Computed values

1. WSe2(0001) [P63/mmc]/SnSe2(0001) [P-3m1] junction: r2SCAN+rVV10 work of separation 0.272 J/m², shortest distance across 3.59 Å, interface dipole -0.348 eV
2. amorphous Al2O3–BiGa interface: DFT-r2SCAN (remark: a learned potential made the glass) work function of the parted electrode 4.14 eV, unrelaxed work of separation 0.453 J/m²
3. P42/mnm GeO2(110) on Fm-3m LaN(100), fit 2: r2SCAN+rVV10 with HSE06 band edges valence offset (film less substrate) -2.97 eV, conduction offset (film less substrate) 0.138 eV
4. Cmce BaB2Se6(001) on P42/mnm CoF2(100): r2SCAN+rVV10 work of separation 0.459 J/m², shortest distance across 2.48 Å, interface dipole -0.377 eV
5. Pd3Sn(100) [Pm-3m]/KMnF3(100) [Pm-3m] junction: r2SCAN+rVV10 shortest distance across 2.46 Å, interface dipole 0.721 eV
6. Ba3Nb2O8(01-12) [R-3m] grown on Cs2O(10-14) [R-3m], coincidence cell 2: r2SCAN+rVV10 with HSE06 band edges valence offset (film less substrate) -3.42 eV, conduction offset (film less substrate) 0.504 eV
7. ZnS(110) [F-43m] grown on Si2N2O(110) [Cmc21]: r2SCAN+rVV10 with HSE06 band edges valence offset (film less substrate) 0.264 eV, conduction offset (film less substrate) -2.98 eV
8. LaZn(110) [Pm-3m]/NiSi2(110) [Fm-3m] junction, coincidence cell 2: r2SCAN+rVV10 work of separation 2.44 J/m², shortest distance across 2.49 Å, contact potential -1.56 eV
9. PtPd2Li (Cmmm, No. 65): DFT-r2SCAN formation energy -0.38 eV/atom
10. CaNb2O4(100) [Pbcm] grown on Hg2GeSe4(001) [I-4]: r2SCAN+rVV10 with HSE06 band edges valence offset (film less substrate) 1.35 eV, conduction offset (film less substrate) 2.32 eV
11. TiRe(110) [Pm-3m]/TiTc(110) [Pm-3m] junction: r2SCAN+rVV10 work of separation 6.30 J/m², shortest distance across 2.61 Å, contact potential 0.167 eV
12. Im-3m K(110) on P63/m PrBr3(10-10): r2SCAN+rVV10 with HSE06 band edges (remark: this method failed a lab check: a barrier's change between two metals on one substrate; 4f levels left out) electron barrier 0.191 eV, hole barrier 4.12 eV
13. YIr2(100) [Fd-3m]/Sr3Ti2O7(001) [I4/mmm] junction: r2SCAN+rVV10 (remark: this method failed a lab check: work of separation) work of separation 1.79 J/m²
14. Cu(111) [Fm-3m]/K2UO4(001) [I4/mmm] junction: r2SCAN+rVV10 shortest distance across 2.21 Å, interface dipole 2.67 eV
15. Fm-3m SrO(100) on I-43d Sc4C3(100): r2SCAN+rVV10 shortest distance across 2.08 Å
16. bilayer with LaOCl on top of Mo0.25W0.75Se2: r2SCAN+rVV10 binding energy 13.1 meV/Å², spacing 3.38 Å, interface dipole -0.0918 eV
17. Pd(100) [Fm-3m]/Sb2Se3(100) [Pnma] Schottky contact: r2SCAN+rVV10 with HSE06 band edges (remark: this method failed a lab check: a barrier's change between two metals on one substrate) electron barrier 1.04 eV, hole barrier 0.297 eV
18. Os(0001)–polar orthorhombic hafnia-type ZrO2(110) interface: r2SCAN+rVV10 (remark: this method failed a lab check: a work of adhesion's change between two substrates) work of separation 1.95 J/m², work of adhesion (at most twice the metal's surface energy) 1.95 J/m², contact angle 118 degrees
19. Cu3SiTe4 (I-42m, No. 121): r2SCAN+rVV10 shear modulus 22 GPa, Young's modulus 59 GPa
20. P4mm BaTiO3(100) on Pnma PbBi2S4(001): r2SCAN+rVV10 with HSE06 band edges valence offset (film less substrate) -1.38 eV, conduction offset (film less substrate) 0.622 eV
21. CdS0.25Se0.4375Te0.3125/GaSb interface, (110) orientation, at the in-plane lattice constant of GaSb: HSE06+SOC (remark: this method failed a lab check: barrier for electrons) electron barrier from the first layer into the second 0.542 eV
22. I-42d AgInSe2(110) on P-3m1 La2O2Se(0001): r2SCAN+rVV10 with HSE06 band edges valence offset (film less substrate) 0.214 eV, conduction offset (film less substrate) -2.16 eV
23. Ag(111) [Fm-3m]/K3P(10-10) [P63/mmc] junction, coincidence cell 2: r2SCAN+rVV10 shortest distance across 2.98 Å, interface dipole 2.50 eV
24. CdS0.5Se0.5/Hg0.125Zn0.125Cd0.75S interface, (110) orientation, at the in-plane lattice constant of InP: HSE06+SOC electron barrier from the first layer into the second -0.114 eV, hole barrier from the first layer into the second 0.272 eV, theoretical first layer's gap 1.67 eV, theoretical second layer's gap 1.83 eV